First-principles data

Sr14Ge11N6 in Pmmn by r2SCAN+rVV10 -> volume 24 Å³ per atom
HoNbO₃ in Pca2₁ by r2SCAN+U -> density 8.07 g/cm³, energy above competing phases -46 meV/atom
TaC (tantalum carbide) in P6₃/mmc by r2SCAN -> formation energy -0.7 eV per atom [experimental value: TaC (fcc, Fm-3m): formation enthalpy -150.7 kJ/mol (298 K)]
NiRuAl₂(211) in P4/mmm, spin-paired calculation by r2SCAN -> work function 4.5 eV
SbAsSe₃ in P2₁/c by HSE06 -> calculated least direct gap 1.91 eV
SiS₂F₁₂ in Pnnm by BSE on r2SCAN -> linear dichroism of the S K edge 1.41 Mb, depth of the S K edge's first peak under the conduction band by the Bethe-Salpeter equation 7.2 eV
half-Heusler ZrNiGe in F4̄3m by r2SCAN -> net magnetic moment 0.0 μB per atom
wurtzite-derived Mg₂SbN₃ by G0W0 with spin-orbit coupling -> calculated band gap 3.1 eV
As₂Se₃ (arsenic triselenide) in Pnma by r2SCAN+rVV10 -> formation energy -0.1 eV per atom [experimental value: As2Se3 (phase not stated): formation enthalpy -24.5 kcal/mol (298 K)]
WMoS4 in Pmmn by r2SCAN+rVV10 -> net magnetic moment 0.0 μB per atom
simple cubic barium bismuthate by r2SCAN -> least plasma energy over polarisations 4.06 eV, ratio of the second-greatest to the greatest of the three principal plasma energies 1, share of sunlight that a flat surface absorbs 51 %, transmittance of daylight through a film 10 nm thick 96 %, plasmonic quality −ε1/ε2 at 633 nm 0.00, reflectance at 633 nm 0.00 %
AgGaSnSiP₄ in I4̄ by r2SCAN -> volume 21 Å³ per atom
Mg2Ni3O8 in R-3m by r2SCAN+U -> shear modulus 77 GPa, Young's modulus 189 GPa
Pb4Lu2O7 in P-42m by r2SCAN -> calculated band gap 0.4 eV
BeGeP₂ in I4̄2d by r2SCAN -> formation energy -0.3 eV per atom
SrO₂ (strontium peroxide) in C2/c by rev-vdW-DF2 -> formation energy -2.1 eV per atom [experimental value: SrO2 (I4/mmm): formation enthalpy -633.4 kJ/mol (298 K)]
LaInO₃ (lanthanum indate) in R3̄ by HSE06 -> formation energy -2.5 eV per atom
zircon-type YAsO4 in I41/amd, temperature: 300 by HSE06 -> lattice thermal conductivity in its best direction at 300 K by the Boltzmann equation in HSE06 16.73 W/(m K), mean lattice thermal conductivity with one isotope of each element at 300 K by the Boltzmann equation in HSE06 12.43 W/(m K), share of the heat-carrying phonons' scattering that is by four-phonon collisions at 300 K by the Boltzmann equation in HSE06 5.7 %, free path beyond which half of the heat is carried at 300 K by the Boltzmann equation in HSE06 31.8 nm, lattice thermal conductivity along a at 300 K by the Boltzmann equation in HSE06 10.25 W/(m K), lattice thermal conductivity along b at 300 K by the Boltzmann equation in HSE06 10.25 W/(m K)
Ca₃WO₆ (tricalcium tungstate) in Pc, temperature: 300 by r2SCAN+U -> lattice thermal conductivity along c at 300 K by the Boltzmann equation in r2SCAN+U 2.17 W/(m K)
KNa₃Li(CN₂)₂(N₃) in C2/m by r2SCAN -> calculated least direct gap 3.36 eV
CuNb₃O₈ in P2₁/c by r2SCAN, Reuss's bound at 300 K -> Reuss bulk modulus at 300 K by r2SCAN 127.8 GPa
Li2CuSb in F-43m by PBEsol -> bulk modulus 59 GPa
Hf₂CuGa₅ in P4/mmm by r2SCAN -> net magnetic moment 0.0 μB per atom
Mg₃Zn(O₂)₄ in R3̄ by r2SCAN -> formation energy -1.6 eV per atom